slab of Pca2_1 ZrO2(001) in contact on both sides with the Si face of short-circuited CoSi2(001) electrodes, 8 cation planes thick, fluorite-type CoSi2 strained to fit the film, abrupt single-domain model, polarization counted from cubic fluorite / LDA on r2SCAN+rVV10 geometries (remark: the same calculation in r2SCAN+rVV10 missed its lab check; includes any change in the interface's bonding) / change in the electron barrier on polarization switching (pointing away from the electrode minus toward it): 0.01 eV
AlN(10-10), with one F on each top Al and one H on each top N, after replacing 4.3 N per nm² by 3 F each, 0.93 nm² cell / r2SCAN+rVV10 (remark: a rebuilt layer, which a real surface needn't reach; from a provisional projection) / mean ICOHP of the intact back bonds to N before the modification (surface Al bonded to 1 F of the added atoms): -5.56 eV / mean ICOHP of the intact back bonds to N after the modification (surface Al bonded to 1 F of the added atoms): -5.78 eV